DFT results

Within HSE06+BSE, ScAlCl₆ in C2, No. 5 (on the lattice of YAlCl6) is found to have a binding energy of the first direct exciton of 1.538 eV, an E$_{X}$ (lowest bright state) of 3.780 eV and a refractive index n at 589 nm with electron-hole interaction of 1.941.

Within HSE06+BSE, Rb₂LiAlF₆ in P3̄m1, No. 164 (-1% biaxial strain in the (11-20) plane) is found to have a binding energy of the first direct exciton of 1.665 eV and a refractive index n at 589 nm with electron-hole interaction of 1.459.

Within HSE06+BSE, AuCl$_{2}$K in R$\bar{3}$m, rhombohedral is found to have a binding energy of the first direct exciton of 2.573 eV and a refractive index n at 589 nm with electron-hole interaction of 1.740.

Within HSE06+BSE, C$_{2}$Sr in P4$_{2}$/mnm, tetragonal is found to have a binding energy of the first direct exciton of 0.649 eV and a refractive index n at 589 nm with electron-hole interaction of 1.935.

Sc6YInO12 in R-3 (on the lattice of Sc6YGaO12) was studied in HSE06+BSE, where its binding energy of the first direct exciton equals 0.808 eV, its E$_{X}$ (lowest bright state) equals 5.702 eV and its refractive index n at 589 nm with electron-hole interaction equals 2.095.

T-NbO$_{4}$Y was studied in HSE06+BSE, where its binding energy of the first direct exciton equals 0.949 eV, its E$_{X}$ (lowest bright state) equals 5.014 eV and its refractive index n at 589 nm with electron-hole interaction equals 2.191.

AlNb$_{2}$O$_{8}$Sc in P2, monoclinic was studied in HSE06+BSE, where its binding energy of the first direct exciton equals 0.710 eV, its E$_{X}$ (lowest bright state) equals 4.205 eV and its refractive index n at 589 nm with electron-hole interaction equals 2.336.

Within HSE06+BSE, Xe in P6$_{3}$/mmc, hexagonal is found to have a binding energy of the first direct exciton of 1.569 eV, an E$_{X}$ (lowest bright state) of 5.814 eV and a refractive index n at 589 nm with electron-hole interaction of 1.599. Experimentally, Xe (solid, Fm-3m) has an exciton binding energy of 1 eV (single crystal, n=1 Frenkel exciton) and a refractive index of 1.49 (40 K).

Cl$_{4}$OW in I4, tetragonal was studied in HSE06+BSE, where its binding energy of the first direct exciton equals 1.113 eV and its E$_{X}$ (lowest bright state) equals 2.034 eV.

NaAsTi2O6 in C2/m was studied in HSE06+BSE, where its binding energy of the first direct exciton equals 0.458 eV, its E$_{X}$ (lowest bright state) equals 2.796 eV and its refractive index n at 589 nm with electron-hole interaction equals 2.534.

Within G0W0+BSE, CMgN$_{2}$ in R$\bar{3}$m, rhombohedral (+2.25% [11$\bar{2}$0]/[1$\bar{1}$00] shear strain) is found to have a binding energy of the first direct exciton of 1.480 eV and a refractive index n at 589 nm with electron-hole interaction of 1.869.

O$_{5}$Ta$_{2}$ in Pmmn, orthorhombic (biaxial ε$_{∥}$ = -1%, (001) plane) was studied in HSE06+BSE, where its binding energy of the first direct exciton equals 0.708 eV and its refractive index n at 589 nm with electron-hole interaction equals 2.221. As measured, unstrained O5Ta2 (phase not stated) has a refractive index of 2.28 (at 400 nm).